Relaxed structures from a DFT study of Pt(CO)2 adsorbed on Pt(111)

They can include metastable forms and reference structures, such as a clean host or a free molecule. Learned potentials proposed many of the starting structures, and made any amorphous part.

A slab (C2O2Pt77), relaxed in rev-vdW-DF2 with the first 38 atoms held:
81
Lattice="12.1874 0 0 -6.0937 10.5546 0 0 0 25" pbc="T T F"
Pt 0 0 6
Pt 4.811 0.555 6
Pt 9.622 1.111 6
Pt 2.245 1.667 6
Pt 7.056 2.222 6
Pt -0.321 2.777 6
Pt 4.49 3.333 6
Pt 9.301 3.889 6
Pt 1.924 4.444 6
Pt 6.735 5 6
Pt -0.641 5.555 6
Pt 4.169 6.111 6
Pt -3.207 6.666 6
Pt 1.604 7.222 6
Pt 6.414 7.777 6
Pt -0.962 8.333 6
Pt 3.849 8.888 6
Pt -3.528 9.444 6
Pt 1.283 9.999 6
Pt 3.207 0.37 8.283
Pt 8.018 0.926 8.283
Pt 0.641 1.481 8.283
Pt 5.452 2.037 8.283
Pt 10.263 2.592 8.283
Pt 2.886 3.148 8.283
Pt 7.697 3.703 8.283
Pt 0.321 4.259 8.283
Pt 5.132 4.814 8.283
Pt -2.245 5.37 8.283
Pt 2.566 5.925 8.283
Pt 7.377 6.481 8.283
Pt 0 7.036 8.283
Pt 4.811 7.592 8.283
Pt -2.566 8.147 8.283
Pt 2.245 8.703 8.283
Pt -5.132 9.258 8.283
Pt -0.321 9.814 8.283
Pt 4.49 10.369 8.283
Pt 1.604 0.193 10.546
Pt 6.408 0.746 10.538
Pt 11.223 1.301 10.532
Pt 3.841 1.858 10.545
Pt 8.664 2.412 10.536
Pt 6.096 3.524 10.537
Pt 3.527 4.635 10.531
Pt 8.344 5.189 10.541
Pt 5.777 6.301 10.536
Pt 3.203 7.406 10.535
Pt -4.159 7.966 10.535
Pt 0.637 8.52 10.541
Pt 5.453 9.077 10.533
Pt -1.927 9.627 10.535
Pt 2.882 10.186 10.537
Pt 1.281 2.968 10.554
Pt -1.273 4.091 10.588
Pt 0.946 5.74 10.589
Pt -1.585 6.831 10.596
Pt 4.806 0.588 12.837
Pt 9.602 1.119 12.831
Pt 7.045 2.238 12.833
Pt -0.352 2.725 12.828
Pt 4.515 3.35 12.833
Pt 9.261 3.893 12.83
Pt 2.009 4.475 12.83
Pt 6.735 5.026 12.836
Pt 4.192 6.143 12.833
Pt -3.245 6.704 12.835
Pt 1.628 7.279 12.827
Pt 6.41 7.805 12.832
Pt -0.969 8.397 12.832
Pt 3.857 8.91 12.831
Pt -3.528 9.469 12.84
Pt 1.281 10.027 12.835
Pt 6.093 10.553 12.832
Pt 2.25 1.679 12.863
Pt -0.675 5.62 13.033
Pt 0.494 4.024 14.994
C -0.676 5.658 15.021
O -1.131 6.308 15.886
C 0.878 3.675 16.793
O 1.127 3.446 17.892

A slab (C2O2Pt77), relaxed in rev-vdW-DF2 with the first 38 atoms held:
81
Lattice="12.1874 0 0 -6.0937 10.5546 0 0 0 25" pbc="T T F"
Pt 0 0 6
Pt 4.811 0.555 6
Pt 9.622 1.111 6
Pt 2.245 1.667 6
Pt 7.056 2.222 6
Pt -0.321 2.777 6
Pt 4.49 3.333 6
Pt 9.301 3.889 6
Pt 1.924 4.444 6
Pt 6.735 5 6
Pt -0.641 5.555 6
Pt 4.169 6.111 6
Pt -3.207 6.666 6
Pt 1.604 7.222 6
Pt 6.414 7.777 6
Pt -0.962 8.333 6
Pt 3.849 8.888 6
Pt -3.528 9.444 6
Pt 1.283 9.999 6
Pt 3.207 0.37 8.283
Pt 8.018 0.926 8.283
Pt 0.641 1.481 8.283
Pt 5.452 2.037 8.283
Pt 10.263 2.592 8.283
Pt 2.886 3.148 8.283
Pt 7.697 3.703 8.283
Pt 0.321 4.259 8.283
Pt 5.132 4.814 8.283
Pt -2.245 5.37 8.283
Pt 2.566 5.925 8.283
Pt 7.377 6.481 8.283
Pt 0 7.036 8.283
Pt 4.811 7.592 8.283
Pt -2.566 8.147 8.283
Pt 2.245 8.703 8.283
Pt -5.132 9.258 8.283
Pt -0.321 9.814 8.283
Pt 4.49 10.369 8.283
Pt 1.617 0.187 10.538
Pt 6.425 0.738 10.543
Pt 11.238 1.298 10.541
Pt 8.67 2.405 10.54
Pt 1.299 2.967 10.548
Pt -1.275 4.074 10.542
Pt 0.977 5.733 10.549
Pt -1.595 6.845 10.54
Pt -4.159 7.958 10.54
Pt 0.655 8.511 10.537
Pt 5.464 9.072 10.544
Pt -1.913 9.626 10.538
Pt 2.898 10.181 10.538
Pt 3.865 1.857 10.55
Pt 6.103 3.517 10.558
Pt 3.543 4.629 10.567
Pt 8.334 5.18 10.554
Pt 5.782 6.293 10.559
Pt 3.223 7.399 10.551
Pt 0.027 0.018 12.835
Pt 4.837 0.531 12.839
Pt 9.652 1.122 12.836
Pt 2.265 1.663 12.833
Pt 7.102 2.213 12.838
Pt -0.295 2.789 12.837
Pt 9.333 3.892 12.84
Pt -0.617 5.564 12.839
Pt -3.179 6.673 12.84
Pt 1.616 7.239 12.835
Pt 6.454 7.806 12.837
Pt -0.938 8.334 12.834
Pt 3.868 8.927 12.841
Pt -3.501 9.446 12.834
Pt 1.307 10.006 12.837
Pt 4.523 3.26 12.859
Pt 1.948 4.451 12.861
Pt 6.782 5.01 12.876
Pt 4.18 6.2 12.858
Pt 4.757 4.777 14.941
C 5.064 3.292 16.09
C 4.711 6.293 16.087
O 5.24 2.4 16.788
O 4.676 7.204 16.783

A slab (C2O2Pt77), relaxed in rev-vdW-DF2 with the first 38 atoms held:
81
Lattice="12.1874 0 0 -6.0937 10.5546 0 0 0 25" pbc="T T F"
Pt 0 0 6
Pt 4.811 0.555 6
Pt 9.622 1.111 6
Pt 2.245 1.667 6
Pt 7.056 2.222 6
Pt -0.321 2.777 6
Pt 4.49 3.333 6
Pt 9.301 3.889 6
Pt 1.924 4.444 6
Pt 6.735 5 6
Pt -0.641 5.555 6
Pt 4.169 6.111 6
Pt -3.207 6.666 6
Pt 1.604 7.222 6
Pt 6.414 7.777 6
Pt -0.962 8.333 6
Pt 3.849 8.888 6
Pt -3.528 9.444 6
Pt 1.283 9.999 6
Pt 3.207 0.37 8.283
Pt 8.018 0.926 8.283
Pt 0.641 1.481 8.283
Pt 5.452 2.037 8.283
Pt 10.263 2.592 8.283
Pt 2.886 3.148 8.283
Pt 7.697 3.703 8.283
Pt 0.321 4.259 8.283
Pt 5.132 4.814 8.283
Pt -2.245 5.37 8.283
Pt 2.566 5.925 8.283
Pt 7.377 6.481 8.283
Pt 0 7.036 8.283
Pt 4.811 7.592 8.283
Pt -2.566 8.147 8.283
Pt 2.245 8.703 8.283
Pt -5.132 9.258 8.283
Pt -0.321 9.814 8.283
Pt 4.49 10.369 8.283
Pt 6.414 0.729 10.531
Pt 11.231 1.285 10.535
Pt 8.658 2.398 10.533
Pt 1.279 2.951 10.531
Pt 6.088 3.506 10.547
Pt -1.288 4.067 10.537
Pt 3.526 4.613 10.545
Pt 8.333 5.183 10.536
Pt 0.957 5.732 10.537
Pt 5.777 6.287 10.536
Pt -1.608 6.846 10.541
Pt 3.207 7.394 10.538
Pt 0.636 8.511 10.535
Pt 5.456 9.062 10.541
Pt 2.889 10.174 10.536
Pt 1.616 0.165 10.59
Pt 3.847 1.841 10.554
Pt -4.157 7.981 10.592
Pt -1.941 9.622 10.591
Pt 4.884 0.553 12.829
Pt 9.613 1.105 12.833
Pt 2.191 1.728 12.829
Pt 7.073 2.217 12.832
Pt -0.346 2.778 12.832
Pt 9.295 3.868 12.832
Pt 1.912 4.458 12.833
Pt 6.729 4.984 12.837
Pt -0.647 5.541 12.836
Pt 4.16 6.096 12.834
Pt -3.205 6.614 12.831
Pt 1.612 7.207 12.834
Pt 6.384 7.742 12.83
Pt -0.927 8.292 12.833
Pt 3.842 8.875 12.833
Pt 1.303 9.978 12.832
Pt 6.049 10.55 12.831
Pt 4.49 3.332 12.863
Pt -3.549 9.383 13.033
Pt 3.328 0.64 14.994
C -3.582 9.359 15.021
O -3.915 8.639 15.886
C 3.428 1.149 16.792
O 3.491 1.481 17.891

A slab (C2O2Pt77), relaxed in rev-vdW-DF2 with the first 38 atoms held:
81
Lattice="12.1874 0 0 -6.0937 10.5546 0 0 0 25" pbc="T T F"
Pt 0 0 6
Pt 4.811 0.555 6
Pt 9.622 1.111 6
Pt 2.245 1.667 6
Pt 7.056 2.222 6
Pt -0.321 2.777 6
Pt 4.49 3.333 6
Pt 9.301 3.889 6
Pt 1.924 4.444 6
Pt 6.735 5 6
Pt -0.641 5.555 6
Pt 4.169 6.111 6
Pt -3.207 6.666 6
Pt 1.604 7.222 6
Pt 6.414 7.777 6
Pt -0.962 8.333 6
Pt 3.849 8.888 6
Pt -3.528 9.444 6
Pt 1.283 9.999 6
Pt 3.207 0.37 8.283
Pt 8.018 0.926 8.283
Pt 0.641 1.481 8.283
Pt 5.452 2.037 8.283
Pt 10.263 2.592 8.283
Pt 2.886 3.148 8.283
Pt 7.697 3.703 8.283
Pt 0.321 4.259 8.283
Pt 5.132 4.814 8.283
Pt -2.245 5.37 8.283
Pt 2.566 5.925 8.283
Pt 7.377 6.481 8.283
Pt 0 7.036 8.283
Pt 4.811 7.592 8.283
Pt -2.566 8.147 8.283
Pt 2.245 8.703 8.283
Pt -5.132 9.258 8.283
Pt -0.321 9.814 8.283
Pt 4.49 10.369 8.283
Pt 11.217 1.289 10.534
Pt 8.668 2.411 10.532
Pt 6.096 3.512 10.533
Pt -1.271 4.082 10.525
Pt 3.531 4.622 10.533
Pt 8.346 5.198 10.529
Pt 0.967 5.74 10.531
Pt 5.776 6.298 10.532
Pt -1.593 6.872 10.547
Pt 3.206 7.407 10.535
Pt 5.442 9.074 10.531
Pt 1.614 0.194 10.577
Pt 6.417 0.736 10.564
Pt 3.834 1.837 10.576
Pt 1.303 2.935 10.581
Pt -4.163 7.989 10.564
Pt 0.643 8.533 10.568
Pt -1.925 9.633 10.565
Pt 2.852 10.182 10.58
Pt 4.929 0.632 12.825
Pt 9.625 1.123 12.844
Pt 7.123 2.303 12.83
Pt -0.365 2.805 12.819
Pt 4.512 3.375 12.815
Pt 9.315 3.914 12.826
Pt 1.932 4.486 12.833
Pt 6.749 5.029 12.83
Pt -0.625 5.551 12.831
Pt 4.187 6.119 12.834
Pt -3.196 6.652 12.834
Pt 1.652 7.193 12.833
Pt 6.398 7.767 12.836
Pt 3.862 8.883 12.847
Pt 6.058 10.542 12.816
Pt -0.947 8.271 12.895
Pt -3.571 9.388 12.876
Pt 2.154 1.742 13.004
Pt 1.385 9.982 13.039
C -0.304 9.766 14.137
Pt 3.476 0.301 15.005
C 1.973 1.511 14.992
O -0.669 9.839 15.324
O 1.274 1.958 15.832

A slab (C2O2Pt77), relaxed in rev-vdW-DF2 with the first 38 atoms held:
81
Lattice="12.1874 0 0 -6.0937 10.5546 0 0 0 25" pbc="T T F"
Pt 0 0 6
Pt 4.811 0.555 6
Pt 9.622 1.111 6
Pt 2.245 1.667 6
Pt 7.056 2.222 6
Pt -0.321 2.777 6
Pt 4.49 3.333 6
Pt 9.301 3.889 6
Pt 1.924 4.444 6
Pt 6.735 5 6
Pt -0.641 5.555 6
Pt 4.169 6.111 6
Pt -3.207 6.666 6
Pt 1.604 7.222 6
Pt 6.414 7.777 6
Pt -0.962 8.333 6
Pt 3.849 8.888 6
Pt -3.528 9.444 6
Pt 1.283 9.999 6
Pt 3.207 0.37 8.283
Pt 8.018 0.926 8.283
Pt 0.641 1.481 8.283
Pt 5.452 2.037 8.283
Pt 10.263 2.592 8.283
Pt 2.886 3.148 8.283
Pt 7.697 3.703 8.283
Pt 0.321 4.259 8.283
Pt 5.132 4.814 8.283
Pt -2.245 5.37 8.283
Pt 2.566 5.925 8.283
Pt 7.377 6.481 8.283
Pt 0 7.036 8.283
Pt 4.811 7.592 8.283
Pt -2.566 8.147 8.283
Pt 2.245 8.703 8.283
Pt -5.132 9.258 8.283
Pt -0.321 9.814 8.283
Pt 4.49 10.369 8.283
Pt 11.23 1.301 10.541
Pt -1.273 4.044 10.537
Pt 3.532 4.655 10.517
Pt 8.345 5.169 10.534
Pt 0.963 5.731 10.527
Pt 5.778 6.303 10.531
Pt -1.603 6.82 10.53
Pt 3.206 7.428 10.53
Pt -4.168 7.958 10.53
Pt 0.642 8.517 10.532
Pt 5.469 9.094 10.537
Pt -1.914 9.602 10.516
Pt 2.896 10.196 10.536
Pt 1.638 0.216 10.597
Pt 6.431 0.759 10.561
Pt 3.856 1.854 10.593
Pt 8.629 2.399 10.616
Pt 1.318 2.937 10.602
Pt 6.114 3.502 10.563
Pt 4.816 0.347 12.74
Pt 4.445 3.544 12.744
Pt 0.025 0.015 12.843
Pt 9.323 3.902 12.845
Pt 1.9 4.502 12.838
Pt 6.757 5.06 12.818
Pt -0.624 5.532 12.836
Pt 4.174 6.213 12.83
Pt -3.201 6.64 12.833
Pt 1.612 7.23 12.837
Pt 6.421 7.816 12.834
Pt -0.952 8.238 12.826
Pt 3.859 8.919 12.835
Pt -3.538 9.386 12.83
Pt 1.325 9.963 12.818
Pt 9.665 1.112 12.852
Pt -0.306 2.778 12.853
Pt 2.289 1.677 13.12
Pt 7.079 2.228 13.073
Pt 4.77 1.958 14.759
C 6.793 2.187 15.04
C 2.736 1.737 15.07
O 7.427 2.256 16.026
O 2.125 1.677 16.071
